{"compound": "CNH2* → NH2* + C* on Ru(10-15)", "method": "harmonic transition-state theory on RPBE//rev-vdW-DF2", "log₁₀ of the forward rate constant kf (s⁻¹) at 200 °C": 3.6, "log₁₀ of the forward rate constant kf (s⁻¹) at 300 °C": 5.4, "log₁₀ of the forward rate constant kf (s⁻¹) at 400 °C": 6.6, "log10 of the backward rate constant in site⁻¹ s⁻¹ at 300 °C and unit coverages": -1.9}
{"compound": "C", "space_group": "Fd-3m", "system": "interstitial C next to interstitial H, charge +1, Cs symmetry, local vibrational mode: the 3rd highest of 6 found about its light atoms, a bend or wag of H across its bond to C", "method": "HSE06 at r2SCAN's lattice", "harmonic vibrational frequency [cm⁻¹]": 1838}
{"compound": "diamond cubic silicon", "space_group": "Fd-3m", "system": "hydrogen interstitial complexed with the oxygen interstitial (H_i–O_i), charge +1, atom: O with 2 Si at 1.61 to 1.66 Å, part of the defect", "method": "r2SCAN ΔSCF", "remark": "such values missed their lab check; one k-point can split like atoms by about 0.3 eV", "ΔEB(O 1s) relative to O_i (q = 0) [eV]": 0.78, "O 1s BE shift due to initial-state effects, relative to the O_i defect at q = 0 [eV]": 0.83, "core-hole screening contribution to the O 1s binding-energy shift with respect to the oxygen interstitial with charge 0 [eV]": -0.05}
{"compound": "gaseous BMe(NMe2)2⁺", "system": "doublet, cation of: bis(dimethylamino)(methyl)borane", "method": "ωB97X-D3(BJ)", "centre-to-ligand B–C distance [Å]": 1.575, "shortest distance from the central boron atom to a ligand nitrogen atom [Å]": 1.376, "center-to-ligand d_max(B–N) [Å]": 1.531, "C-B-N bond angle (min.) [deg]": 114, "∠(C–B–N)_max [deg]": 128, "N-B-N bond angle [deg]": 117}
{"compound": "gas-phase dissociative electron attachment e⁻ + SnMe3Et → SnMe3 + C2H5⁻", "method": "PBE0-D3(BJ)//ωB97X-D3(BJ)", "remark": "not checked against measurements", "thermodynamic threshold energy at 0 K [eV]": 3.06}
{"compound": "the reaction AlCl* → Al* + Cl* on Co(0001)", "method": "harmonic transition-state theory on optB88-vdW//rev-vdW-DF2", "remark": "the same calculation in rev-vdW-DF2 missed its lab check on barriers", "log₁₀ of the forward rate constant kf (s⁻¹) at 200 °C": 4.7, "log₁₀ of the forward rate constant kf (s⁻¹) at 300 °C": 6.0, "log₁₀ of the forward rate constant kf (s⁻¹) at 400 °C": 7.0, "log10 of the backward rate constant in site⁻¹ s⁻¹ at 300 °C and unit coverages": 10.9, "base-10 logarithm of the reactive sticking coefficient at 300 °C": 0.0}
{"compound": "gas-phase ion-pair formation e⁻ + Nb(NtBu)H → NbH⁻ + NtBu⁺ (rearranged) + e⁻", "method": "B2GP-PLYP-D3(BJ)//ωB97X-D3(BJ)", "remark": "not checked against measurements; a ground state's spin is unsure; spin-contaminated", "thermodynamic threshold energy at 0 K [eV]": 11.13}
{"compound": "gas-phase reaction BCl2(NEtMe) → BCl2 + NEtMe", "method": "CCSD(T)//PBE0-D3(BJ)", "remark": "not checked against measurements", "bond-breaking enthalpy at 298 K [kJ mol⁻¹]": 523.2}
{"compound": "RuAl (ruthenium aluminide)", "space_group": "Pm-3m", "system": "(210) facet, miscut from (110), not reconstructed, energetically preferred edge in PBEsol at the middle of the chemical potential range, most undercoordinated atom aluminum with 8 neighbors, 0.5 Al atoms per period above the bulk-plus-terrace count", "method": "LDA on rescaled PBEsol geometries", "remark": "not checked against measurements", "E_vac − EF [eV]": 4.52}
{"compound": "CoI2 (cobalt(II) iodide)", "space_group": "C2/m", "method": "RPBE//rev-vdW-DF2", "remark": "not checked against measurements; open d shells are described poorly without a U", "formation free energy at 200 °C including harmonic vibrational contributions, with solid Co and I2 gas at 1 bar as reference states [eV atom⁻¹]": 0.277, "formation free energy at 300 °C including harmonic vibrational contributions, with solid Co and I2 gas at 1 bar as reference states [eV atom⁻¹]": 0.328, "formation free energy at 400 °C including harmonic vibrational contributions, with solid Co and I2 gas at 1 bar as reference states [eV atom⁻¹]": 0.378}
{"compound": "amorphous In-Ga-Zn-O (In:Ga:Zn = 5:1:6)", "method": "DFT-HSE06", "remark": "a learned potential made the glass; not checked against measurements", "mean effective mass of electrons [m0]": 0.237}
{"compound": "4H-silicon carbide", "system": "iron-for-silicon substitution (Fe_Si), 4H polytype, charge -1, spin 5/2, on the hexagonal site of Si, about C3v symmetry, nucleus: C with 4 Si at 1.87 to 1.89 Å, 4.77 Å from the atom with the most spin, mean of 6 alike", "method": "DD-PBE0 on HSE06 geometries", "carbon-13 contact hyperfine coupling [MHz]": 1.89, "dipolar ¹³C hyperfine coupling constant T (A∥ = a_iso + 2T) [MHz]": 0.50, "spin-up minus spin-down electron count in the atom's Voronoi cell [electrons]": 0.016}
{"compound": "P42/nmc-phase Hf0.5Zr0.5O2 whose cation sites are 18.8% Sm and whose O sites are 4.69% vacant, the vacancies compensating the dopant", "system": "relaxed lattice parameters and positions (zero stress), one Hf13Zr13Sm6O61 SQS, no configurational averaging", "method": "DFT-HSE06", "remark": "not checked against measurements; the tetragonal cell is distorted, and is tetragonal only on average; nearer to cubic than to tetragonal", "pseudocubic lattice parameter, shortest axis [Å]": 5.157, "intermediate pseudocubic lattice parameter [Å]": 5.167, "largest of the three pseudocubic cell lengths [Å]": 5.180}
{"compound": "monoclinic ZrO2", "space_group": "P21/c", "system": "W on Zr's site, charge +2", "method": "DFT-r2SCAN", "q_Bader(O) for one atom 3.7 Å from the defect center [e]": -1.29, "q_Bader(Zr) for one atom 4.0 Å from the defect center [e]": 2.68}
{"compound": "amorphous Al2O3 surface with OH at an areal density of 7.2 nm⁻²", "system": "surface Al atom (bonded to 4 O, and to Cl of the adsorbate; 1.5 Å below the adsorbate-free surface's top heavy atom) beside reacted HCl (split into Cl (on Al) and H (on O)), θ = 0.90 nm⁻²", "method": "r2SCAN ΔSCF on r2SCAN+rVV10 geometries", "remark": "its lab check passed, but had no case like this; one small patch, and a learned potential made the glass; the surface is metastable, as it has a lower form; other products may be lower", "Al 2p3/2 core-level shift with respect to the substrate line [eV]": 0.74, "Al 2p3/2 XPS shift due to initial-state effects, measured from the substrate's own peak [eV]": 0.57, "final-state contribution to the Al 2p3/2 core-level shift relative to the substrate peak [eV]": 0.17}
{"compound": "extra Ru atom in amorphous SiO2 with one OH group per six Si", "system": "defect charge 0, energetically preferred site of each cell, arithmetic mean over cells", "method": "DD-PBE0 on r2SCAN geometries", "remark": "not checked against measurements; the glass is a bond-switching model", "E_sol (ref. free Ru atom) [eV]": -1.17}
{"compound": "the gas-phase dissociative electron attachment e⁻ + MoO2Cl2(NHMe2) → MoO2Cl(NHMe2) + Cl⁻", "method": "ωB97M-V//ωB97X-D3(BJ)", "remark": "not checked against measurements", "thermodynamic threshold energy at 0 K [eV]": -0.36}
{"compound": "β-Si3N4(0001) with 6.0 NH2 and 6.0 NH per nm²", "system": "O atom (in C3H9AlNO; bonded to C and Al; accepting 2 H bonds from N) of the adsorbed product of the step N-AlMe(OiPr)* + NH3 → N-Al(NH2)(OiPr)* + CH4 (earlier: AlMe2(OiPr) monomer binds at N-H and loses Me as CH4), coverage 0.67 per nm²", "method": "HSE06 ΔSCF on r2SCAN+rVV10 geometries", "remark": "not checked against measurements; the product may have lower forms", "chemical shift ΔEb of the O 1s photoelectron line, taking O attached to C and Al in gas-phase AlMe₂(OiPr) as zero [eV]": -1.96}
{"compound": "a-HfO2 slab with 6.7 surface OH per nm²", "system": "MoO2Cl2 adsorbed on a full inhibitor layer of (dimethylamino)trimethylsilane (bound by SiMe3(NMe2) + H* → SiC3H9* + C2H7N; 2.5 per nm²), at a gas pressure of 10 Pa, in a 1.19 nm² simulation cell", "method": "transition-state theory on optB88-vdW//r2SCAN+rVV10", "remark": "not checked against measurements; one patch of a glass that a learned potential made; with estimated vibrations", "log10 θ_mol,eq (fractional, non-reactive) at 400 °C": -5.8}
{"compound": "one Na atom on a free-standing 1H-WS2 sheet with an O impurity on one S site of the upper surface", "system": "saddle-point geometry for through-sheet diffusion", "method": "r2SCAN+rVV10", "height above the mid-plane of the sheet [Å]": -0.16, "net Bader charge of Na [e]": 0.79, "Hirshfeld spin moment of Na [Bohr magnetons]": 0.01, "total spin magnetic moment [Bohr magnetons]": 1, "nearest-neighbor Na–O distance [Å]": 2.02, "nearest-neighbor Na–W distance [Å]": 2.30}
{"compound": "Al3Sc (scandium trialuminide)", "space_group": "Pm-3m", "system": "Cu3Au-type (L1_2), tensile loading in the [110] direction, zero transverse and shear stresses", "method": "DFT-r2SCAN", "true tensile stress at 15% strain [GPa]": 10.8, "true tensile stress at 17.5% strain [GPa]": 11.2, "true tensile stress at 20% strain [GPa]": 11.0, "true tensile stress at 22.5% strain [GPa]": 6.34}
{"compound": "gas-phase reaction CH3CHCHC(CH3)O → CH3C(O)CHCHCH2 + H", "method": "optB88-vdW//PBE0-D3(BJ)", "remark": "not checked against measurements", "enthalpy of reaction at 298 K [kJ mol⁻¹]": 339.8}
{"compound": "clean W(110) surface", "system": "Mo(CO)6 adsorbed on a full inhibitor layer of pyridine (bound by pyridine → C5H4N* + ½ H2; 4.7 per nm²), at a gas pressure of 10 Pa, in a 1.48 nm² simulation cell", "method": "transition-state theory on optB88-vdW//r2SCAN+rVV10", "remark": "not checked against measurements; with estimated vibrations", "log10 θ_mol,eq (fractional, non-reactive) at 250 °C": -8.1}
{"compound": "gas-phase reaction Ru(chd)(CO)2 + SiH(OSiH3)3 → RuH(Si(OSiH3)3)(chd)(CO)2", "system": "second reactant: a molecular model of a hydride; surface modeled: silica; chd: 1,3-cyclohexadiene", "method": "ωB97X-D3(BJ)", "remark": "the bond is only partly broken in the product", "partial charge on the product's ruthenium atom (Hirshfeld scheme) [e]": 0.26}
{"compound": "antipolar orthorhombic (Pbca) Hf0.5Zr0.5O2 with Ge on 6.25% of the cation sites", "system": "clamped to the polar phase's (001) plane at 0% biaxial strain, in its own lowest orientation, one quasi-random Hf15Zr15Ge2O64 cell", "method": "r2SCAN+rVV10", "ECN of Ge": 5.8, "average bond distance of Ge to its bonded neighbors [Å]": 1.950, "ECN of Hf": 6.8, "average bond distance of Hf to its bonded neighbors [Å]": 2.135, "ECN of Zr": 6.8, "average bond distance of Zr to its bonded neighbors [Å]": 2.148}
{"compound": "reactant-side complex (gas-phase addition, MoOCl4 + NH3 → Mo(NH2)(OH)Cl4)", "system": "calculated as a singlet", "method": "r2SCAN-D4//ωB97X-D3(BJ)", "remark": "not checked against measurements", "298 K enthalpy referenced to the isolated reactants [kJ mol⁻¹]": -58.5}
{"compound": "Be + Y system (two neutral atoms in free space)", "system": "lowest state identified, negative values mean the yttrium end is negative", "method": "scalar-relativistic r2SCAN", "dipole moment function μ(R) at R = 0.8 Å [D]": 3.68, "dipole moment function μ(R) at R = 0.9 Å [D]": 4.21, "dipole moment function μ(R) at R = 1 Å [D]": 4.60, "dipole moment function μ(R) at R = 1.1 Å [D]": 4.85, "dipole moment function μ(R) at R = 1.2 Å [D]": 4.95, "dipole moment function μ(R) at R = 1.3 Å [D]": 4.88}
{"compound": "gas-phase reaction HfCl4 + Si(OH)(OSiH3)3 → Hf(OH)Cl3 + SiCl(OSiH3)3", "system": "second reactant: a molecular model of a lone silanol; surface modeled: silica", "method": "r2SCAN-D4//ωB97X-D3(BJ)", "remark": "not checked against measurements", "ΔH_rxn at 298 K [kJ mol⁻¹]": 26.1}
{"compound": "amorphous Si28B6P4O75 (BPSG, 3 B : 2 P : 14 Si)", "system": "reaction B-O + HCl → B-Cl + H-O of one molecule with one B-O bond, at one 1.35 Å bond picked for a low product, with the attacked B bonded to 3 O, and the leaving O to 1 B and 1 Si at an angle of 134° to the bond, in the product", "method": "r2SCAN+rVV10", "remark": "the glass is a bond-switching model; the attacked bond doesn't fully break", "Bader charge on the attacked B atom [e]": 2.37, "Bader effective charge of the departing O atom [e]": -1.54, "Bader charge of the chlorine from the molecule [e]": -0.73, "net atomic charge of the transferred H from Bader analysis [e]": 0.70}
{"compound": "the gas-phase dissociation MoO2(NMe2)2⁺ → MoO2(NMe2) + NMe2⁺", "method": "ωB97M-V//ωB97X-D3(BJ)", "remark": "not checked against measurements; a ground state's spin is unsure; the ion is taken intact, though it has a lower isomer", "dissociation energy D_0 [eV]": 4.11}
{"compound": "methylated amorphous SiO2 (a model of SiOCH), with 2.8 Si-CH3 and 1.4 OH per nm²", "system": "reaction Ru(tmm)(CO)3 → Ru(tmm)(CO)2* + CO (Ru(tmm)(CO)3 = tricarbonyl(trimethylenemethane)ruthenium) at a full inhibitor layer of butyltrihydroxysilane (bound by Si(nBu)(OH)3 → SiC4H11O3* + H*; 2.8 per nm²), 1.45 nm² cell", "method": "optB88-vdW//r2SCAN+rVV10", "remark": "not checked against measurements; a surface atom is drawn up, over an unknown barrier; an unconfirmed saddle; one patch of a glass that a learned potential made; the slab may have a lower form", "apparent barrier (transition state vs. separated reactants) [eV]": 1.22, "activation barrier from the adsorbed state [eV]": 2.04, "transition-state destabilization by the inhibitor (positive if raised), inhibited minus uninhibited surface at their respective best sites [eV]": 0.27}
{"compound": "amorphous Ga-Zn mixed oxide with a molar Ga-to-Zn ratio of 5:1", "system": "O atom (bonded to 3 Ga at 1.82 to 1.97 Å) (the lower in coupling of 2 such), pristine, quenched model 1", "method": "LAK on r2SCAN geometries", "remark": "such values missed their lab check; a learned potential made the glass", "NQCC C_Q for ¹⁷O [MHz]": 5.75}